First-principles data

When Cd3Zn2S2Se3 (space group R3m) is calculated with r2SCAN+D3(BJ) (remark: doubtful: it includes the strain energy of another functional's geometry), the E_form is -0.79 eV/atom.
When a (101)-oriented film of Hf5AlPb2 intermetallic (about 7 Å thick, with Sn for the outermost Pb) is calculated with DFT (PBEsol), the D(E) averaged from about 0.2 eV below to about 0.2 eV above E_F is 0.938 states/eV per atom.
We ran DFT (PBEsol) on Pd(Cu)^× in tetragonal Hf4PdCu intermetallic (space group P4/mmm) (54-atom cell) and found that its D(E) averaged from about 0.4 eV below to about 0.4 eV above E_F is 0.640 states/eV per atom.
We ran SevenNet-l3i5 (machine-learned potential) on monoclinic Ir4Ti4Si3Ge (space group Pm) and found that its cell volume per atom is 14.9 Å³ per atom.
We ran GW (G0W0@r2SCAN) on monoclinic Ge4SSe2Te (space group Pm) and found that its calculated energy band gap is 1.20 eV.
When O substituting for N in Hf4MoC3N2 (space group R-3m) (1 in 6) is calculated with DFT (r2SCAN), the a is 3.223 Å, the unit-cell parameter c is 39.10 Å, the average of the 6 shortest interatomic distances from the doping site is 2.377 Å and the volumetric strain based on volume per atom is 0.245 %.
We ran DFT (PBEsol) on the (001) facet of tetragonal RhGa4 intermetallic (space group P-42_1c) (6.5 Å film) and found that its surface energy per unit area is 1.21 J/m2.
When tetragonal Ba2Zn7Al intermetallic (space group P-4m2) is calculated with r2SCAN+SOC, the D(E) averaged from about 0.4 eV below to about 0.4 eV above E_F is 0.566 states/eV per atom.
We ran DFT-LDA on Au(Pd) in trigonal Y3IrPd2Al3 intermetallic (space group P31m) (1 in 6) (remark: doubtful: it includes the strain energy of another functional's geometry) and found that its substitution energy is 0.12 eV.
We ran DFT-LDA on the (010) facet of orthorhombic HfSiC2 (space group Pmc2_1) (12.4 Å film) and found that its EA is 3.81 eV.
We ran GAM on tetragonal Ba2AgAuO4 (barium silver gold oxide) (space group P4/mmm) and found that its D(E) averaged from about 0.4 eV below to about 0.4 eV above E_F is 0.757 states/eV per atom.
We ran DFT (PBEsol) on Bi(Se) (next to 4 Cd) in trigonal ZnCd3S2Se2 (space group P3m1) (1 in 8) (remark: doubtful: the moment doesn't fit the electron count, so bands are partly filled on this k-mesh) and found that its total spin moment m_s of the cell is 0.669 μB and its maximum atom-resolved spin moment is 0.197 μB.